transition-state theory on HSE06-D3(BJ)//r2SCAN+rVV10 with a CCSD(T) cluster correction run on α-cristobalite SiO2(101) with a single-silanol density of 4.9 nm⁻², reaction O-Si(SiCl3)Cl2* + H2O2 → O-Si(SiCl3)Cl(OOH)* + HCl (co-reactant's ligand exchange; following O-H* + Si2Cl6 → O-Si(SiCl3)Cl2* + HCl; the grafted Si is bonded to one O of the surface; SiCl3 = trichlorosilyl), cell area 1.63 nm² (remark: r2SCAN+rVV10 missed its lab check on barriers) finished: log10 of the rate of crossing the barrier in s⁻¹ (from the gas at 1 Torr, per free site, 100 °C) = -5.5, log10 of the rate of crossing the barrier in s⁻¹ (from the gas at 1 Torr, per free site, 200 °C) = -4.2, log10 of the rate of crossing the barrier in s⁻¹ (from the gas at 1 Torr, per free site, 300 °C) = -3.4, log10 of the rate of crossing the barrier in s⁻¹ (from the gas at 1 Torr, per free site, 400 °C) = -2.8, log10 of the rate constant of crossing the barrier in s⁻¹ (from the adsorbed state, 100 °C) = -1.4, log10 of the rate constant of crossing the barrier in s⁻¹ (from the adsorbed state, 200 °C) = 1.4
r2SCAN + Landauer transport run on NiAl (CsCl prototype) with Ni replaced by Ti at the Σ5 [001](210) STGB, number of solute atoms per unit GB area = 2.73 nm⁻² (remark: this method missed its lab check on pure metals' clean boundaries; may not be converged) finished: specific resistance added to the clean boundary's = 0.607 fΩ m², specific resistance = 1.42 fΩ m², mean electron reflection probability = 59.2 %, Landauer conductance per area = 0.4155 ×10¹⁵ S/m²
HSE06 hybrid DFT run on oxygen vacancy with 2 incorporated hydrogen atoms near the interface of monoclinic HfO2(001) on amorphous SiO2, 2.0 Å into the a-SiO2 from interface 1 (remark: one site in one model; the passivant doesn't stay bonded at the defect; this method missed its lab check) finished: isotropic Hf-177 hyperfine coupling of the atom with the most spin (charge state +3) = 226.6 MHz
LAK on r2SCAN geometries run on amorphous 3:1:1 indium-gallium-zinc oxide, H atom (neighbours Zn at 1.66 Å (which has 4 O), In at 2.15 Å (5 O), In at 2.36 Å (5 O); nearest O at 2.42 and 2.47 Å) at an O vacancy with one H 2.9 Å away (charge 0; as H on metal; the missing O was bonded to 2 In, 1 Ga and 1 Zn; the metals nearest to the vacant site are Ga at 1.6 Å, In at 2.2 Å, In at 2.3 Å, Zn at 2.4 Å and Ga at 3.2 Å) (remark: not checked against measurements; a learned potential made the glass; the structure isn't a minimum in HSE06; it may ionize in a larger cell; this form is never the stable one in HSE06) finished: isotropic ¹H hyperfine coupling = 47 MHz, principal ¹H hyperfine value (smallest in size) = 45.4 MHz, principal ¹H hyperfine value (middle in size) = 45.7 MHz, principal ¹H hyperfine value (largest in size) = 49.9 MHz
r2SCAN meta-GGA run on AuAl2 in Fm-3m, dissolved Hf, rich limits set by the pure elements or spontaneous vacancies, ignoring other compounds (remark: this method missed its lab check) finished: equilibrium activation energy of diffusion by Al vacancies, from its most stable site (Au-rich) = 2.16 eV, equilibrium activation energy of diffusion by Al vacancies, from its most stable site (Al-rich) = 2.89 eV
r2SCAN+rVV10 run on MoO2Cl2 adsorbed on bare WC(0001), ending in W, coverage 1.14 per nm², intact (remark: this method missed its lab check; partly dissociated, with a bond stretched by over 18%; at best metastable, as a reacted form is lower in r2SCAN+rVV10) finished: adsorption energy (negative if bound) = -4.42 eV
PBE0-D3(BJ)/SMD//B3LYP-D4 run on HF2⁻ attack on cluster-modeled low-k organosilicate (Si(CH3)(OH)2-OSiH3) in water with Si-O bond rupture, explicit solvation by 4 further H2O, 1 mol dm⁻³ etchant, by an associative mechanism (remark: this method missed its lab check; the change with temperature is unreliable) finished: log10 of the Eyring rate per bond in s⁻¹ (80 °C, 1 mol/L of etchant) = 2.8
HSE06 on r2SCAN geometries run on amorphous GaZnO_x (Ga/Zn = 1/1), O atom (bonded to 1 Ga and 3 Zn; 2.84 Å from the defect) at an O vacancy holding one H (charge -1; as H on metal; the missing O was bonded to 2 Ga and 1 Zn; nearest metals Ga at 1.7 Å, Ga at 2.0 Å, Zn at 2.2 Å, Ga at 3.6 Å and Ga at 3.6 Å) (remark: such values missed their lab check; a learned potential made the glass; metals trap two of the electrons; the sign means little, as η is near 1) finished: quadrupole coupling C_Q of ¹⁷O = 2.91 MHz
HISS run on V_O + 2H near the SiO2/4H-SiC(11-20) interface, 0.6 Å into the a-SiO2 from interface 1 (remark: one site in one model; the passivant doesn't stay bonded at the defect; the defect moves or rebonds away from this site; the same calculation in HSE06 missed its lab check) finished: transition level above valence band of 4H-SiC (+1/0) = 1.51 eV
optB88-vdW//rev-vdW-DF2 run on the reaction cyclo[C(CH2CH3)(SiI)CHCHCHCH]* → cyclo[C(CH2CH3)(Si)CHCHCHCH]* + I* on Co/Si-terminated CoSi2(110) (remark: not checked against measurements) finished: reaction energy (each species adsorbed separately) = -0.09 eV
LAK on r2SCAN geometries run on amorphous Ga-Zn oxide (Ga:Zn = 5:1), O atom (bonded to 3 Ga; 2.52 Å from the defect) at an O vacancy with two H 2.7 and 4.2 Å away (charge +2; as one H on metal and a hydroxyl; the missing O was bonded to 3 Ga; the metals nearest to the vacant site are Ga at 2.0 Å, Ga at 2.1 Å, Ga at 2.4 Å, Ga at 2.8 Å and Ga at 3.4 Å) (remark: such values missed their lab check; a learned potential made the glass) finished: quadrupole coupling C_Q of ¹⁷O = 3.55 MHz
RPBE on rescaled rev-vdW-DF2 geometries run on inward transport of C at the Si-terminated RhSi(011) surface (MnP structure type), axis convention b < a < c, θ(C) = 1.3 nm⁻², hop from the preferred site 0–2.15 Å deep to the preferred site 2.15–4.3 Å deep (remark: not checked against measurements) finished: overall barrier (without zero-point energy) = 1.20 eV